Crystal, Space group, Theory, Computed band gap [eV]
Ba4Pt3Si (barium platinum silicide), Amm2, r2SCAN meta-GGA, 0.00
SnSO4 (stannous sulfate), P2_1/m, TASK, 5.65
Cs2SrSnBr6 (cesium strontium tin bromide), I4/m, HSE06 hybrid DFT, 4.00
half-Heusler HfRhSb, F-43m, r2SCAN meta-GGA, 1.24
WSCl4 (tungsten thiotetrachloride), I4/m, r2SCAN+rVV10, 0.70
Hf-Ti-In compound Hf2TiIn4, P4/mbm, r2SCAN meta-GGA, 0.00
K2Si2O5, Cc, r2SCAN meta-GGA, 5.09
SrZn4O5 (strontium zinc oxide), Amm2, HSE06 hybrid DFT, 3.04